Calculated properties

single Zn adatom on Si(111), with one CH3 on each top Si atom by r²SCAN+rVV10 (remark: this method missed its lab check on metal adatoms) -> atomic adsorption energy with respect to the isolated atom (negative means binding) -0.109 eV
HfO2(-111) (monoclinic, hydroxylated, 2.3 terminal OH nm⁻² + 2.3 bridging OH nm⁻²), S atom (bonded to H and C, and to Hf of the surface; donating an H bond to O) of intact adsorbed EtSH, coverage 0.76 per nm² by PBEsol ΔSCF on r²SCAN+rVV10 geometries (remark: its lab check passed, but had no case like this) -> S 2p3/2 BE (vs. E_vac of the adsorbate-free surface, one-point calibration to experiment) 168.16 eV
a free-standing (110) film of 8 cation layers cut from monoclinic (P21/c) ZrO2, in-plane lattice relaxed, with areas as cut, bare by HSE06 on r²SCAN+rVV10 geometries (remark: not checked against measurements; the k-mesh can miss a band edge) -> electron affinity from the bulk CBM, averaged over both surfaces 1.60 eV
4-layer MoSe2 with AbA CaC BcB CbC stacking, sites lettered from the bottom, anions in capitals by HSE06 on r²SCAN+rVV10 geometries (remark: not checked against measurements) -> calculated energy gap 1.53 eV